First-principles data

Calculations on Mg<sub>2</sub>Sn<sub>5</sub>S<sub>5</sub>Se<sub>2</sub> in R3m, #160 (under biaxial strain of -1.6% in the (10-10) plane) with HSE06 yield a calculated band gap of 0.00 eV.

With r²SCAN, we obtain for Mg<sub>2</sub>Pd<sub>5</sub>Ag<sub>3</sub>Au<sub>2</sub> in Cm, #8 (under 7.5 GPa pressure) a unit-cell parameter a of 11.82 Å, a cell parameter along the b axis of 3.985 Å, a c-axis length of 8.746 Å, a ρ of 11.71 g/cm3, a ⟨d<sub>NN</sub>⟩ of 2.744 Å and a d<sub>min</sub>(Au–first shell) of 2.740 Å.

Calculations on tetrafluorobenzene in P2<sub>1</sub>/c, #14 with mBEEF yield a calculated E<sub>g</sub>^dir of 4.516 eV.

With r²SCAN, we obtain for thortveitite-type Mg2As2O7 in C2/m (+1% uniaxial strain along [010]) a reciprocal of the direction-averaged inverse hole effective mass of 1.411 m₀, a median photon energy of the optical transitions of 11.17 eV, an elastic strain energy of 0.355 meV per atom and a uniaxial stress (tension positive) of 1.147 GPa.

With r²SCAN+SOC, we obtain for Ba<sub>6</sub>MgAg in I4/mmm, #139 a heat of formation of -0.04 eV atom⁻¹.

With PBEsol, we obtain for BaSrMg<sub>2</sub>In<sub>6</sub> in C222, #21 a N(E) within ~0.2 eV of E<sub>F</sub> of 0.292 states/eV per atom.

Calculations on MnPt7 in I4/mmm (on the lattice of TiPt7) with PBEsol yield a total magnetic moment per atom of 0.58 μB/atom.

With r²SCAN+D3(BJ), we obtain for Nb2WS2Se4 in P3m1 a heat of formation of -0.92 eV atom⁻¹.

With LDA, we obtain for C<sub>18</sub>H<sub>16</sub>O<sub>4</sub>S<sub>2</sub> in P2<sub>1</sub>/c, #14 (under 4 GPa pressure) (remark: doubtful) an electron effective mass of 4.72 m₀.

With PBEsol+D3(BJ), we obtain for GaAl4PAs4 in Imm2 a calculated band gap of 1.33 eV.

With LDA, we obtain for Cu4MgCd3Bi4 in P-43m a V/N of 21.4 Å³/atom.

With mBEEF, we obtain for copper zinc tin sulfide in Fmm2, #42 a calculated band gap of 0.40 eV.